With r²SCAN+rVV10//rev-vdW-DF2, we obtain for the reaction acac* + N2H4* → Hacac* + NH2NH* on Mo(110) (Hacac: acetylacetone (enol), acac: acetylacetonate) (remark: the same calculation in rev-vdW-DF2 missed its lab check; a lower minimum lies just before the saddle) a barrier height from the separately adsorbed reactants of 0.81 eV. Calculations on the reaction Ru(dmbd)(CO)3* + O* → Ru(CO)3* + CH3C(CH2)C(CH2)(CH3)O* on Ru(0001) precovered with 5.0 O per nm² (1.59 nm² cell, dmbd: 2,3-dimethylbutadiene) with rev-vdW-DF2 (remark: this method missed its lab check on clean surfaces' barriers; only an estimate, as no saddle converged) yield a barrier height from the separately adsorbed reactants of 3.52 eV.